Simulation summary

According to r²SCAN, a film, in (001) orientation, of BiNiSe (thickness ≈ 9 Å) has a density of states N(E) averaged over approximately E_F ± 0.2 eV of 0.490 states/eV per atom.
According to HSE06, the (100) surface of Ti2TaAl9 (C2/m) (13.7 Å film) has a density of states N(E) averaged over approximately E_F ± 0.2 eV of 0.399 states/eV per atom.
According to HSE06, a film, in (100) orientation, of CGa₂La₂Ru₂ (about 13 Å thick, orientation given in the ordered crystal's axes, with silicon in place of the outermost gallium) has a density of states N(E) averaged over approximately E_F ± 0.2 eV of 0.522 states/eV per atom.
At the HSE06 level, tetragonal La₅PtZn₄ (#123) shows a density of states N(E) averaged over approximately E_F ± 0.2 eV of 0.744 states/eV per atom.
According to r²SCAN, tetragonal AlGa₂Ni₃ (1 1 0) (#123) (t_film = 6.1 Å) has a density of states N(E) averaged over approximately E_F ± 0.2 eV of 0.593 states/eV per atom.
At the PBEsol level, monoclinic AlGa₃Zr₃ (1 0 0) (#12) (t_film = 9.7 Å) shows a density of states N(E) averaged over approximately E_F ± 0.2 eV of 0.471 states/eV per atom.
According to r²SCAN, tetragonal AlCo₅Ga₄ (1 0 1) (#123) (t_film = 8.3 Å) (remark: doubtful: the cell isn't fully relaxed) has a density of states N(E) averaged over approximately E_F ± 0.2 eV of 0.419 states/eV per atom, a spin polarization around the Fermi energy of 10.81 % and a maximum spin magnetic moment on a single atom of 1.885 Bohr magnetons.
According to r²SCAN, MoRuAl4 (Cmmm) has a density of states N(E) averaged over approximately E_F ± 0.2 eV of 0.863 states/eV per atom.
According to r²SCAN, monoclinic Ga₂In₃Te₅ (0 1 0) (#12) (t_film = 8.5 Å) has a density of states N(E) averaged over approximately E_F ± 0.2 eV of 0.331 states/eV per atom.
At the r²SCAN level, cubic PPdSr (0 0 1) (#198) (t_film = 12.7 Å) shows a density of states N(E) averaged over approximately E_F ± 0.2 eV of 0.379 states/eV per atom.
At the HSE06 level, a film, in (110) orientation, of PtTa (approximately 9 Å in thickness, {11-22}-oriented in the parent hexagonal frame, nickel in place of the outermost platinum) shows a density of states N(E) averaged over approximately E_F ± 0.2 eV of 0.575 states/eV per atom.
According to rVV10, a sheet of Zr2TaSe6 (C2/m) (2 layers) has a density of states N(E) averaged over approximately E_F ± 0.2 eV of 0.369 states/eV per atom.
According to HSE06, tetragonal CeCu₂Si₂ (#139) (remark: doubtful: the average over energy may be far from the value at the Fermi level itself, and can even change the other way) has a density of states N(E) averaged over approximately E_F ± 0.2 eV of 0.607 states/eV per atom.
According to AM05, the (010) surface of Ca3Pd2Sn3 (C2/m) (11.5 Å film) has a density of states N(E) averaged over approximately E_F ± 0.2 eV of 0.573 states/eV per atom.
According to PBEsol, monoclinic Bi₂Ir (0 0 1) (#12) (t_film = 11.7 Å) has a density of states N(E) averaged over approximately E_F ± 0.2 eV of 0.533 states/eV per atom.
According to r²SCAN, monoclinic Ag₃CoCu₂ (1 0 0) (#12) (t_film = 8.2 Å) has a density of states N(E) averaged over approximately E_F ± 0.2 eV of 0.399 states/eV per atom, a spin polarization around the Fermi energy of -20.72 % and a maximum spin magnetic moment on a single atom of 1.868 Bohr magnetons.
At the HISS level, tetragonal FeSi₂Ti₂ (#127) shows a density of states N(E) averaged over approximately E_F ± 0.2 eV of 0.184 states/eV per atom, a spin polarization around the Fermi energy of 17.19 % and a maximum spin magnetic moment on a single atom of 2.927 Bohr magnetons.
According to HSE06, monoclinic AsGaMg (0 0 1) (#5) (t_film = 15.0 Å) has a density of states N(E) averaged over approximately E_F ± 0.2 eV of 0.041 states/eV per atom.
According to r2SCAN+rVV10, the (100) surface of LaNiGeN (P4/nmm) (7.6 Å film) has a density of states N(E) averaged over approximately E_F ± 0.2 eV of 0.536 states/eV per atom.
According to r²SCAN, orthorhombic Ca₂IrLa (0 1 0) (#62) (t_film = 9.6 Å) has a density of states N(E) averaged over approximately E_F ± 0.2 eV of 0.897 states/eV per atom.
At the HSE06 level, tetragonal Co₂Ga₃Ni (#123) shows a density of states N(E) averaged over approximately E_F ± 0.2 eV of 0.179 states/eV per atom.
At the r2SCAN+SOC level, tetragonal CuSbTi (#139) shows a density of states N(E) averaged over approximately E_F ± 0.2 eV of 0.538 states/eV per atom.
At the HSE06 level, the (100) surface of Fe8Zn (I4/mmm) (8.4 Å film) shows a density of states N(E) averaged over approximately E_F ± 0.2 eV of 0.346 states/eV per atom, a spin polarization around the Fermi energy of -22.22 % and a maximum spin magnetic moment on a single atom of 3.286 Bohr magnetons.
At the r²SCAN level, orthorhombic GaNiY (0 1 0) (#62) (t_film = 6.4 Å) shows a density of states N(E) averaged over approximately E_F ± 0.2 eV of 0.820 states/eV per atom.
According to r²SCAN, trigonal AgPt₈ (101̄0) (#162) (t_film = 8.3 Å) has a density of states N(E) averaged over approximately E_F ± 0.2 eV of 1.605 states/eV per atom.
According to vdW-DF-C09, tetragonal TiV₃ (0 0 1) (#129) (t_film = 12.5 Å) has a density of states N(E) averaged over approximately E_F ± 0.2 eV of 1.589 states/eV per atom.
According to HSEsol, VPdAu (I4mm) has a density of states N(E) averaged over approximately E_F ± 0.2 eV of 0.755 states/eV per atom and an average band velocity magnitude at E_F of 4.163 10⁵ m/s.
At the r2SCAN+SOC level, the (10-10) surface of HfAu2Al (P63/mmc) (11.4 Å film) (remark: doubtful) shows a density of states N(E) averaged over approximately E_F ± 0.2 eV of 0.469 states/eV per atom.
At the r2SCAN+SOC level, tetragonal Mo₆Ta (1 0 0) (#139) (t_film = 7.9 Å) shows a density of states N(E) averaged over approximately E_F ± 0.2 eV of 0.965 states/eV per atom.
According to HSE06, tetragonal GaLa₂Pd (1 1 0) (#123) (t_film = 12.9 Å) has a density of states N(E) averaged over approximately E_F ± 0.2 eV of 0.622 states/eV per atom.
At the HSE06 level, TiMo3 (Cmmm) shows a density of states N(E) averaged over approximately E_F ± 0.2 eV of 0.651 states/eV per atom and an average band velocity magnitude at E_F of 5.594 10⁵ m/s.
According to r²SCAN, monoclinic C₅Ti₆ (1 1 0) (#12) (t_film = 4.4 Å) has a density of states N(E) averaged over approximately E_F ± 0.2 eV of 0.748 states/eV per atom.